DFT results

* Al2Te2S (space group C2): r2SCAN+rVV10 formation energy -0.70 eV atom⁻¹
* YMnO3 (space group P63cm): r2SCAN meta-GGA formation energy -3.04 eV atom⁻¹
* V4Ni2C (space group Fd-3m): r2SCAN meta-GGA formation energy -0.38 eV atom⁻¹
* B4CF8 (space group I-4): rev-vdW-DF2 formation energy -2.33 eV atom⁻¹
* V2Ru3Si (space group P-3m1): r2SCAN meta-GGA formation energy -0.53 eV atom⁻¹
* YCu5S4 (space group P21/c): r2SCAN+rVV10 formation energy -0.75 eV atom⁻¹
* Y2Cu5Bi (space group P21/m): r2SCAN meta-GGA formation energy -0.35 eV atom⁻¹
* VRu2B (space group P21/m): r2SCAN meta-GGA formation energy -0.38 eV atom⁻¹
* Co7Ni2Al (space group P2/m): r2SCAN meta-GGA formation energy -0.07 eV atom⁻¹
* VSiAs (space group Pnma): r2SCAN+rVV10 formation energy -0.44 eV atom⁻¹
* Co2NbMoS6 (space group R-3m): r2SCAN+rVV10 formation energy -0.86 eV atom⁻¹
* Sc7Zr2S11 (space group C2/m): r2SCAN+rVV10 formation energy -2.14 eV atom⁻¹
* MgNb2O4 (space group Pbcm): r2SCAN meta-GGA formation energy -2.75 eV atom⁻¹
* BaCo4Pt2 (space group P-3): r2SCAN meta-GGA formation energy -0.27 eV atom⁻¹
* BiSbSe4 (space group C2/m): r2SCAN+rVV10 formation energy -0.27 eV atom⁻¹
* BeNiHfS4 (space group P3m1): r2SCAN+rVV10 formation energy -1.23 eV atom⁻¹
* Ba5(BO3)3Br (space group C2221): r2SCAN meta-GGA formation energy -3.00 eV atom⁻¹
* SiOS (space group I212121): r2SCAN+rVV10 formation energy -1.79 eV atom⁻¹
* Zn3N2 (space group P42/nmc), no spin: r2SCAN meta-GGA formation energy -0.03 eV atom⁻¹ [measured: Zn3N2 (cubic D5_3 type, Ia-3): formation enthalpy -22.2 kJ/mol (298 K)]
* RhSbTeO6 (space group P-1): r2SCAN+rVV10 formation energy -1.25 eV atom⁻¹
* CaTiVCoCu (space group P-3m1): r2SCAN meta-GGA formation energy -0.17 eV atom⁻¹
* Sc3Se5 (space group C2/m): r2SCAN+rVV10 formation energy -1.80 eV atom⁻¹
* ZnAlN (space group P3): r2SCAN meta-GGA formation energy -1.01 eV atom⁻¹
* Co2In2ZrTeO10 (space group P21): r2SCAN+U+rVV10 formation energy -1.85 eV atom⁻¹
* BBi (space group C2/m): r2SCAN+rVV10 formation energy 0.06 eV atom⁻¹
* CsCl-type FeRh: r2SCAN meta-GGA formation energy -0.23 eV atom⁻¹
* BiZn2RhO5 (space group Pmc21): r2SCAN+rVV10 formation energy -1.35 eV atom⁻¹
* CdGa2O2 (space group C2/m): r2SCAN meta-GGA formation energy -1.33 eV atom⁻¹
* Cs3ZnInSn3 (space group P21/m): r2SCAN meta-GGA formation energy -0.33 eV atom⁻¹
* Co2Pd3ZnAl3 (space group I4mm): r2SCAN meta-GGA formation energy -0.61 eV atom⁻¹
* Ta3C (space group P-1): r2SCAN meta-GGA formation energy -0.48 eV atom⁻¹
* LaNbSn2 (space group Amm2): r2SCAN meta-GGA formation energy -0.54 eV atom⁻¹